Computed values

Tiᵢ in aluminum arsenide (with the pure elements as reservoirs) was studied in r2SCAN with HSE06 band edges (remark: a lower state may be missing; not checked against measurements), where its formation energy (EF = Eg/2) equals 1.22 eV and its preferred defect charge q with the electron chemical potential at mid-gap equals 1 e.
An O atom (bonded to 3 In; 2.71 Å from the defect) at an O vacancy holding two H (charge 0; as two H on metals; the missing O was bonded to 1 In and 2 Ga; nearest metals Ga at 1.9 Å, Ga at 2.0 Å, In at 2.3 Å, In at 3.2 Å and Ga at 3.2 Å) in non-crystalline In-Ga oxide of metal composition In:Ga = 3:1 was studied in LAK on r2SCAN geometries (remark: such values missed their lab check; a learned potential made the glass), where its ¹⁷O quadrupolar coupling constant C_Q equals 5.22 MHz.
the reaction SiCl3OC(CH3)(CHC(CH3)(O))* → acac* + SiCl3* on Si-terminated MnP-type RhSi(011) (axes b < a < c) (acac: acetylacetonate) was studied in harmonic transition-state theory on rev-vdW-DF2 (remark: this method missed its lab check on barriers; a lower, chelated state may have been missed), where its log10 of the forward rate constant in s⁻¹ at 200 °C equals -3.3, its log10 of the forward rate constant in s⁻¹ at 300 °C equals -0.4 and its log10 of the forward rate constant in s⁻¹ at 400 °C equals 1.7.
Within r2SCAN-D4//ωB97X-D3(BJ), the gas-phase dissociative ionization e⁻ + InH(NMe3) → In(NMe3) + H⁺ + 2 e⁻ (remark: not checked against measurements) is found to have a thermodynamic threshold (T = 0 K) of 16.16 eV.
Within PBE0-D3(BJ)//ωB97X-D3(BJ), the gas-phase dissociative ionization e⁻ + SiMe3(iPr) → SiMe2(iPr)⁺ + CH3 + 2 e⁻ (remark: not checked against measurements) is found to have a thermodynamic threshold (T = 0 K) of 9.91 eV.
The reaction [C4H10O3P]H* + Hf(NMe2)4 → [C4H10O3P]Hf(NMe2)3* + HNMe2 (Hf(NMe2)4 = tetrakis(dimethylamido)hafnium) at a full inhibitor layer of butylphosphonic acid (bound by BuPO3H2 → PC4H10O3* + ½ H2; 5.7 per nm²), less one molecule per cell, on bare (0001) face of ruthenium (1.57 nm² cell, gas at 10 Pa) was studied in transition-state theory on rev-vdW-DF2//r2SCAN+rVV10 (remark: not checked against measurements; a lower path may exist; an inhibitor lifts off the surface, over an unknown barrier; from a constrained structure, not a true saddle; the reference layer relaxed to a lower form; with estimated vibrations), where its Arrhenius parameter Ea for the rate constant from the adsorbed state at 250 °C equals 0.90 eV, its decadic logarithm of the rate coefficient in s⁻¹ for reaction out of the adsorbed state at 250 °C equals -0.1 and its log10 of the reaction probability per impingement at T = 250 °C equals -15.0.
the gas-phase dissociative electron attachment e⁻ + ZnH(SMe) → ZnH + SMe⁻ was studied in B2GP-PLYP-D3(BJ)//ωB97X-D3(BJ) (remark: not checked against measurements), where its thermodynamic threshold (T = 0 K) equals 1.60 eV.
the CCCHCHO* + O* → CCCHCO* + OH* step on the (111) surface of Cu was studied in r2SCAN+rVV10//rev-vdW-DF2 (remark: not checked against measurements), where its reaction energy with each species adsorbed separately equals 0.21 eV.